AlSi6C6NH [P-3m1], orbitals: Al C H N Si; r2SCAN+rVV10; share of Si p at the bottom of a free layer's empty states: 0.00 %